[HSE] Hf4SnC3 (P6_3/mmc): DOS within ~0.4 eV of E_F = 0.199 states/eV per atom
[GGA-PBEsol] Ni2PdAuSn2 (P4/nmm): DOS within ~0.4 eV of E_F = 0.580 states/eV per atom
[GAM] BaLuP2O8 (P-3m1): DOS within ~0.4 eV of E_F = 0.798 states/eV per atom
[r2SCAN+rVV10] Pb3Si13 (R3m), 6 GPa: DOS within ~0.4 eV of E_F = 0.137 states/eV per atom
[r²SCAN] Ni2Pd4Cu3In3 (P3m1), 3 GPa (remark: doubtful: the average over energy may be far from the value at the Fermi level itself, and can even change the other way): DOS within ~0.4 eV of E_F = 0.505 states/eV per atom
[HISS] SrCaPt6Ga4 (P6/mmm) (remark: doubtful): DOS within ~0.4 eV of E_F = 0.172 states/eV per atom
[r2SCAN+SOC] AuCu3-type lanthanum tristannide: DOS within ~0.4 eV of E_F = 0.536 states/eV per atom
[r²SCAN] WTi2IrO8 (Cmm2): DOS within ~0.4 eV of E_F = 0.220 states/eV per atom
[TASK] SnPbHg6Se6Te2 (Pm): DOS within ~0.4 eV of E_F = 0.203 states/eV per atom
[LDA+SOC] ZrB12 (Fm-3m): DOS within ~0.4 eV of E_F = 0.101 states/eV per atom
[r2SCAN+D3(BJ)] ordered VNbS2.5Se1.5 (Pm): DOS within ~0.4 eV of E_F = 0.446 states/eV per atom, spin polarization near the Fermi level = 35.25 %, maximum site-projected spin moment = 1.428 Bohr magnetons
[GGA-PBEsol] Sc4ZrS (C2/c), 0.5 GPa: DOS within ~0.4 eV of E_F = 1.029 states/eV per atom
[GGA-PBEsol] AgCu3Se2 (C2/m): DOS within ~0.4 eV of E_F = 0.142 states/eV per atom
[r2SCAN+SOC] LaAuZn (Pnma), on the lattice of CaAuZn: DOS within ~0.4 eV of E_F = 0.594 states/eV per atom
[GGA-PBEsol] Na2FeBr4 (Cmmm), spin-parallel state (remark: doubtful): DOS within ~0.4 eV of E_F = 0.472 states/eV per atom
[HSE06+D3(BJ)] C4N5S3 (P-1), +2% uniaxial strain along [010], other dimensions held: DOS within ~0.4 eV of E_F = 0.153 states/eV per atom